DFT results

When the SrNi2Ge(11-20) surface [R-3m, no. 166] (thickness t = 8.2 Å) is calculated with HSE06, the work function is 3.33 eV.

We ran PET-OMat-S (machine-learned potential) on a Sn atom occupying a Ti lattice site in C54 TiSi2 (substituted fraction x = 1/12) and found that its substitution energy is 4.58 eV.

We ran r²SCAN+SOC on the Hf4SiP(101) surface [P4/mcc, no. 124] (thickness t = 10.1 Å) and found that its DOS near EF (about ±0.2 eV) is 0.534 states/eV per atom.

When CoVS3 [P2_1/m, no. 11] is calculated with GAM (remark: doubtful: it includes the strain energy of another functional's geometry), the E_form is -0.19 eV atom⁻¹.

When the Sc3NO3(010) surface [P2_1/m, no. 11] (thickness t = 6.3 Å) is calculated with HSE12, the IP is 5.89 eV.

We ran SOGGA on Hf3Zr2C2N3 [I4mm, no. 107] and found that its DOS near EF (about ±0.2 eV) is 0.247 states/eV per atom.

When PdAuIn [R-3m, no. 166] is calculated with SevenNet-0 (machine-learned potential) (remark: doubtful: the cell is unstable against strain in DFT), the G_VRH is 7.37 GPa, the E_VRH is 21.45 GPa, the elastic constant C11 is 113.3 GPa, the elastic constant C12 is 99.77 GPa, the elastic constant C13 is 54.38 GPa and the elastic constant C33 is 99.44 GPa.

When the (010) surface of TaRuSi [Pnma] (3.8 Å film) is calculated with HSE06, the work function is 4.66 eV.

When a 2D sheet of BiSb5SeTe8 [Cm, no. 8] (1 layer thick) is calculated with HSE06+D3 (remark: doubtful), the IP is 5.22 eV.

When a Cu atom occupying a Co lattice site in W2IrCo [P4/mmm, no. 123] (substituted fraction x = 1/8) is calculated with optB86b-vdW, the DOS near EF (about ±0.4 eV) is 0.594 states/eV per atom.

When V3B2 [P4/mbm, no. 127] is calculated with PBEsol+DMFT, the highest long-lived on-site d-electron moment in the paramagnetic (PM) phase is 0.131 μB and the largest instantaneous d-shell magnetic moment is 1.806 μB.

When the FePt4(100) surface [I4/m, no. 87] (thickness t = 9.2 Å) is calculated with EAM (force field), the surface energy is 2.93 J m-2.

We ran PBEsol on a neutral vacancy on the Sr sublattice (site 2 of 2) in Sr2CaPbSe4 [P2/m, no. 10] (32-atom supercell, referenced to the pure elements) and found that its E_form is 6.41 eV.

We ran r2SCAN on the Y5CuIn4(110) surface [P4/mmm, no. 123] (thickness t = 7.4 Å) and found that its average nearest-neighbor distance ⟨dNN⟩ is 3.159 Å, its slab thickness between the outermost nuclei is 5.100 Å and its smallest interatomic separation is 2.791 Å.

When LaYRhCu [F-43m, no. 216] is calculated with HSE06, the DOS near EF (about ±0.2 eV) is 0.556 states/eV per atom and the Fermi velocity averaged over the Fermi surface is 6.367 10⁵ m/s.

We ran r²SCAN+SOC on Sn substituting for Sb in NaMgSb [P4/nmm] (1 in 16) (remark: doubtful: it includes the strain energy of another functional's geometry) and found that its substitution energy is 1.66 eV.